[r2SCAN] TlNbO₃ (R3m): electron effective mass = 1.14 m0
[HSE03+SOC] K₅AuO₂Se (P4/mmm): electron effective mass = 0.89 m0
[r2SCAN] Y₂Se₃ (C2/m) (remark: doubtful): electron effective mass = 0.41 m0
[PBEsol] TlGaCl5F (P1): electron effective mass = 0.44 m0
[TASK] Na₂SrPbI₆ (R3): electron effective mass = 1.93 m0
[HSE06] RbKLiAs (P21/m): electron effective mass = 0.18 m0
[BLYP] Sr4SnTe5 (R-3m): electron effective mass = 0.29 m0
[PBEsol] K3RbTl4S4 (P3m1): electron effective mass = 0.29 m0
[HSE06] RbCsAg₃AuSb₂ (Cm): electron effective mass = 0.31 m0
[WC] BaZn2O3 (Immm): electron effective mass = 0.29 m0
[mTASK] Sc₂InAlN₄ (Cmmm): electron effective mass = 0.37 m0
[r2SCAN+rVV10] AlIn₃GeO₈ (Cm): electron effective mass = 0.26 m0
[HSE06] BaLa₂ZrO₆ (R3): electron effective mass = 0.56 m0
[r2SCAN] LuVSe4 (I41/a) (remark: doubtful: the gap is so narrow that the bands may be inverted): electron effective mass = 1.13 m0
[r2SCAN+rVV10] Cu₂CdGeS₂Se₂ (Fmm2): electron effective mass = 0.09 m0
[r2SCAN] Mg3ZnSi2O8 (P-3m1): electron effective mass = 0.41 m0